When Ta2O5 (phase not stated) is measured, the electron affinity is 3.3 eV.
Q: What does PBE give for the Ta2O5 (100) surface [Pmmn] (thickness t = 5.8 Å)?
A: The electron affinity is 3.93 eV.

Q: What does PBEsol give for a neutral Al vacancy (3-fold site) in Al2NP [R3m] (supercell of 28 atoms)?
A: The mean outward shift of the defect site's first shell of neighbours is 0.484 Å and the largest shift of a host atom is 0.493 Å.